Calculations on a neutral Y vacancy in La3ScSe8Y3 in R-3m (30-atom cell, from the pure elements) with r2SCAN+SOC (remark: doubtful: it includes the strain energy of another functional's geometry) yield a defect formation enthalpy ΔH_f of 1.87 eV. Calculations on a (11-20) slab of AgCl6CsTe in P312 (3.5 Å film) with hybrid DFT (HSE06) (remark: doubtful: a missing or small moment may come from starting with too little spin, or none) yield an IP of 6.39 eV. With DD-PBE0, we obtain for the neutral Cs self-interstitial in Cs2F6KMo in Fm-3m (30-atom cell) a calculated maximum bandgap in the neighbourhood of the Fermi energy of 3.362 eV, a calculated occupied-unoccupied gap of 1.636 eV, a net spin magnetic moment per cell of 8 μ_B and a highest spin moment of any atom of 2.001 μ_B. With hybrid DFT (HSE06), we obtain for a (100) slab of CdCl2F2Rb2 in I4/mmm (4.6 Å film) an average nearest-neighbor distance of 2.453 Å, an extent of the slab's atomic coordinates along the surface normal of 2.632 Å and a closest atom–atom distance of 2.206 Å.